Formula, Symmetry, System, Method, Remark, Step dipole moment per repeat unit (positive when it reduces the work function) [D]
Ni, Fm-3m, "step along [010] on the (100) surface, unreconstructed, one layer high, from the vicinal (701) surface with terraces 12.1 Å wide", PBEsol, such dipoles came out smaller than the few measured ones, 0.188